DFT results

HSE06 hybrid DFT gives Mn5Fe2S8 in I4/mmm a calculated bandgap energy of 0.00 eV.

DD-r2SCANH gives Al4Si4C7 in #166 a calculated bandgap energy of 1.96 eV.